Relaxed structures from a DFT study of the gas-phase abstraction Sc(Me-amd)3 + OH → Sc(CH3NC(CH2)NCH3)(Me-amd)2 + H2O; Me-amd: N,N'-dimethylacetamidinate

They can include metastable forms and fragments. Learned potentials proposed many of the starting structures.

The reactants' complex (12 C, 28 H, 6 N, 1 O and 1 Sc atoms, doublet), relaxed in ωB97X-D3(BJ):
48
pbc="F F F"
Sc 0.283 -0.477 -0.496
C -0.404 2.008 1.963
H -1.396 2.337 2.333
H -0.058 2.774 1.253
H 0.287 2.033 2.83
N -0.438 0.73 1.298
C -0.792 -0.37 1.949
C -1.228 -0.337 3.397
H -1.607 -1.307 3.742
H -0.375 -0.052 4.034
H -2.01 0.422 3.547
N -0.7 -1.478 1.229
C -0.996 -2.785 1.757
H -2.052 -2.9 2.075
H -0.361 -3.065 2.621
H -0.815 -3.531 0.968
C 2.585 -1.612 1.678
H 2.247 -1.116 2.609
H 2.118 -2.607 1.655
H 3.678 -1.765 1.756
N 2.202 -0.894 0.486
C 2.586 0.357 0.276
C 3.533 1.095 1.194
H 2.946 1.676 1.925
H 4.182 0.406 1.749
H 4.162 1.801 0.633
N 1.99 0.942 -0.757
C 2.171 2.355 -0.995
H 3.174 2.596 -1.396
H 1.436 2.692 -1.743
H 2.017 2.982 -0.095
C -3.231 -0.973 -0.793
H -3.396 -0.79 0.279
H -3.045 -2.056 -0.905
H -4.13 -0.7 -1.369
N -2.036 -0.289 -1.184
C -1.816 0.211 -2.387
C -2.761 0.182 -3.558
H -2.492 -0.663 -4.212
H -2.687 1.106 -4.148
H -3.803 0.05 -3.242
N -0.568 0.678 -2.454
C -0.002 1.119 -3.7
H 1.084 1.219 -3.575
H -0.207 0.405 -4.516
H -0.421 2.1 -3.99
O 0.23 -1.92 -1.853
H 0.92 -2.589 -1.864
